Simulation summary

wurtzite ZnO doped with 33.3% Ca on the cation sites, cell and ions relaxed to zero stress, one Zn32Ca16O48 SQS cell, single ferroelectric domain by LDA (remark: not checked against measurements) => e33 1.91 C/m², e31 -0.66 C/m², e15 -0.43 C/m², piezoelectric stress constant e31,f of a clamped thin film -2.26 C/m²
polar orthorhombic (Pca21) Hf0.75Zr0.25O2 with Sr on 3.12% of the cation sites and compensating vacancies on 1.56% of the O sites, stress-free, one quasi-random Hf23Zr8SrO63 cell, single domain, axis 1 the long one and 3 along the polarization as counted from fluorite by r2SCAN+rVV10 (remark: not checked against measurements) => e33 -1.47 C/m², e31 -1.45 C/m², e32 -1.64 C/m², e15 -0.23 C/m², e24 0.58 C/m²
wurtzite GaN doped with 16.7% Lu on the cation sites, (0001) film, ε_xx = ε_yy = +2%, single SQS cell (Ga40Lu8N48), single ferroelectric domain by r2SCAN (remark: not checked against measurements) => e33 1.63 C/m², e31 -0.36 C/m², e15 -0.16 C/m², piezoelectric stress constant e31,f of a clamped thin film -1.01 C/m²
wurtzite GaN doped with 33.3% Sc on the cation sites, (0001) film, ε_xx = ε_yy = -3%, single SQS cell (Ga32Sc16N48), single ferroelectric domain by r2SCAN+rVV10 (remark: not checked against measurements) => e33 0.81 C/m², e31 -0.66 C/m², e15 -0.46 C/m², piezoelectric stress constant e31,f of a clamped thin film -1.02 C/m²
polar orthorhombic (Pca21) ZrO2 with Y on 12.5% of the cation sites and compensating vacancies on 3.12% of the O sites, (111) film with ε_xx = ε_yy = +2% in the film plane, one quasirandom Zr28Y4O62 supercell, monodomain, index 1 for the long axis, index 3 for the polarization direction relative to fluorite by PBEsol (remark: not checked against measurements; the polar phase is strongly distorted; a more distorted form of the stress-free polar phase is lower; functionals disagree widely) => e33 -0.56 C/m²
wurtzite GaN with Lu on 33.3% of the cation sites, (0001) film at -1% biaxial strain, one quasi-random Ga32Lu16N48 cell, single domain by LDA (remark: not checked against measurements) => e33 1.47 C/m², e31 -0.59 C/m², e15 -0.36 C/m², piezoelectric stress constant e31,f of a clamped thin film -1.37 C/m²
wurtzite GaN doped with 33.3% La on the cation sites, (0001) film, ε_xx = ε_yy = -3%, single SQS cell (Ga32La16N48), single ferroelectric domain by LDA (remark: not checked against measurements; functionals disagree widely) => e33 -0.02 C/m²
polar orthorhombic (Pca21) Hf0.75Zr0.25O2 with Ga on 6.25% of the cation sites and compensating vacancies on 1.56% of the O sites, 0 GPa, Hf23Zr7Ga2O63 quasirandom supercell, single configuration, single domain, 1-axis on the long axis, 3-axis on the polarization vector as defined from cubic fluorite by LDA (remark: not checked against measurements) => e33 -1.30 C/m², e31 -1.12 C/m², e32 -1.42 C/m², e15 -0.19 C/m², e24 0.88 C/m²
polar orthorhombic (Pca21) Hf0.5Zr0.5O2 with Sc on 12.5% of the cation sites and compensating vacancies on 3.12% of the O sites, (111) film with ε_xx = ε_yy = -2% in the film plane, one quasirandom Hf14Zr14Sc4O62 supercell, monodomain, index 1 for the long axis, index 3 for the polarization direction relative to fluorite by LDA (remark: not checked against measurements; the polar phase is strongly distorted; functionals disagree widely) => e33 -0.46 C/m²
wurtzite GaN alloyed with Be and Si at 12.5% and 12.5% of the cation sites, respectively, cell and ions relaxed to zero stress, one Ga36Be6Si6N48 SQS cell, single ferroelectric domain by PBEsol (remark: not checked against measurements) => e33 0.58 C/m², e31 -0.38 C/m², e15 -0.25 C/m², piezoelectric stress constant e31,f of a clamped thin film -0.52 C/m²
polar orthorhombic (Pca21) ZrO2 with Y on 6.25% of the cation sites and compensating vacancies on 1.56% of the O sites, (001) film at +2% biaxial strain, one quasi-random Zr30Y2O63 cell, single domain, axis 1 the long one and 3 along the polarization as counted from fluorite by PBEsol (remark: not checked against measurements) => e33 -1.98 C/m², e31 -2.51 C/m², e32 -1.95 C/m², e15 -0.49 C/m², e24 0.57 C/m²
wurtzite Al0.83Sc0.17N doped with 2.08% La on the cation sites, cell and ions relaxed to zero stress, one Al39Sc8LaN48 SQS cell, single ferroelectric domain by PBEsol (remark: not checked against measurements) => e33 2.05 C/m², e31 -0.69 C/m², e15 -0.37 C/m², piezoelectric stress constant e31,f of a clamped thin film -1.67 C/m²